Computed values

strontium bromide iodide(001) (space group Pnma, orthorhombic); r2SCAN+rVV10; E_surf: 0.19 J/m^2
Sc2SiSe4 (space group Fd-3m, cubic); the study of doping limits (r2SCAN+rVV10, against HSE06's band edges); upper limit of the Fermi level under n-type doping, measured down from the CBM: 1.32 eV; p-type Fermi-level pinning energy above the valence-band maximum: 0.96 eV